Calculations on Li2Na2P2Sr [R-3m, rhombohedral] with r²SCAN yield an energy of formation of -0.83 eV per atom.
With GGA-PBEsol, we obtain for Sc2AuGa3 [P3m1] (remark: without LO-TO splitting) a top optical phonon of 248 cm⁻¹.
With PET-OMat-S (machine-learned potential), we obtain for magnesite (MgCO3) [R-3c] (+1.5% biaxial strain in the (0001) plane) an energy relative to the unstrained cell of 3.777 meV/atom and a mean in-plane stress, positive in tension of 3.991 GPa.
Calculations on Al7N2P5 [R3m, rhombohedral] with GGA-PBEsol yield an elastic Debye temperature of 539.8 K.
With GGA-PBEsol, we obtain for AuLa3N3 [P4/mmm, tetragonal] (remark: without LO-TO splitting) a top optical phonon of 600 cm⁻¹.
With PET-OMat-S (machine-learned potential), we obtain for Ba2Ni2Pt [P-3m1, trigonal] an elastic constant C11 of 96.00 GPa, an elastic constant C12 of 38.32 GPa, an elastic constant C13 of 0.22 GPa, an elastic constant C33 of -0.23 GPa, an elastic constant C44 of 0.21 GPa and a highest zone-centre vibration of the computed cell of 200.4 cm⁻¹.
Calculations on AgGaO5S [C2/c, monoclinic] with HSE06 yield a theoretical band gap of 3.91 eV.
With GGA-PBEsol, we obtain for A15 AuTa3 (+1% uniaxial strain parallel to [001]) (remark: without LO-TO splitting) a top optical phonon of 208 cm⁻¹.
Calculations on AsCu2GeY [I4mm, tetragonal] with SG4 yield a volume of 16.6 Å³ per atom.
Calculations on As4GaIn3 [Amm2, orthorhombic] with PET-MAD-S 1.6+D3(BJ) (machine-learned potential) yield an energy of formation of -0.37 eV per atom.
Calculations on BCu2GaSe4 [I-4, tetragonal] with GGA-PBEsol yield a mean electron mass of 0.10 electron masses.
With rVV10, we obtain for C2F6S [P2_1/m, monoclinic] a lowest optical phonon at the zone centre (negative if imaginary) of -32.41 cm⁻¹.
Calculations on Ca2HfP3SbZr [Pm, monoclinic] with r²SCAN yield a lowest optical phonon at the zone centre (negative if imaginary) of 80.61 cm⁻¹.
With SevenNet-l3i5+D3(BJ) (machine-learned potential), we obtain for Al2As2Ga3InP4 [Cm, monoclinic] an energy of formation of -0.39 eV per atom.
With GGA-PBEsol, we obtain for Ge2Si [Imma, orthorhombic] an energy of formation of 0.01 eV per atom.
Calculations on rhombohedral BaBiO3 [R-3, rhombohedral] (uniaxial [0001] strain of +1.6%, laterally clamped) with r²SCAN yield a lowest optical phonon at the zone centre (negative if imaginary) of -39.47 cm⁻¹.
Calculations on H4LuY [P4/nmm, tetragonal] (2/2 superlattice) with MACE-MPA-0 (machine-learned potential) yield a shear modulus (Hill average) of 62.77 GPa, a Young's modulus (Hill average) of 154.6 GPa, a Poisson's ratio (Hill average) of 0.231, a longitudinal speed of sound in a polycrystal of 5.198 km/s, a transverse speed of sound in a polycrystal of 3.073 km/s and an elastic Debye temperature of 453.6 K.
Calculations on In3LaSc2 [P4/mmm, tetragonal] with GGA-PBEsol yield an energy of formation of -0.50 eV per atom.
With rSCAN, we obtain for CrTa2Ti [P4/mmm, tetragonal] (remark: doubtful: it includes the strain energy of another functional's geometry) an energy of formation of 0.10 eV per atom.
Calculations on Hf2Se3Te3Ti [P3m1, trigonal] (at a pressure of 1.5 GPa) with rev-vdW-DF2 yield a density of states within about 0.2 eV of the Fermi level of 0.295 states/eV per atom.
With r²SCAN, we obtain for N6Sr [Fddd, orthorhombic] a volume of 14.9 Å³ per atom.
With GGA-PBEsol, we obtain for La2W4SiGe3C2 [I4mm] (+0.8% uniaxial strain along [110]) a volume of 16.6 Å³ per atom.
With GGA-PBEsol, we obtain for AlCdGaS2SeTe [P1, triclinic] (using the MgGaAlSeS2Te cell parameters) (remark: without LO-TO splitting) a top optical phonon of 433 cm⁻¹.
With rVV10, we obtain for Fe4Pd5 [I4/mmm, tetragonal] a net moment of 1.42 μB per atom.
As measured, Cu2MgSiS4 (orthorhombic, Pmn21) has a band gap of 3.2 eV. With HSE06, we obtain for Cu2MgSiS4 [Pc] a theoretical band gap of 3.19 eV.
With r²SCAN, we obtain for InS3Sb [Pnma, orthorhombic] a theoretical band gap of 1.76 eV.
Calculations on Al2LaSiSn [P3m1, trigonal] with HSE06 yield an energy of formation of -0.38 eV per atom.
With GGA-PBEsol, we obtain for PdSi2Zr6 [P-62m, hexagonal] a lowest optical phonon at the zone centre (negative if imaginary) of 109.4 cm⁻¹, a resistivity from phonons at 300 K (in the basal plane) of 113.4 μΩ cm, a resistivity from phonons at 300 K (along c) of 38.19 μΩ cm, an electron-phonon coupling constant λ of 0.570 and an electrons' mean free path at 300 K of 2.439 nm.
With WC, we obtain for NaTlCu2Te2 [P-3m1] an energy of formation of -0.29 eV per atom.
With GGA-PBEsol, we obtain for Bi3Cs3SSe3Te2 [Cm, monoclinic] (remark: doubtful) a static permittivity of 32.8.
Calculations on Hg2Mg2S5Zn [R3m, rhombohedral] with HSE06 (remark: without LO-TO splitting) yield a top optical phonon of 395 cm⁻¹.
Calculations on AsSc2 [P-62m, hexagonal] with HSE06 yield a theoretical band gap of 0.00 eV.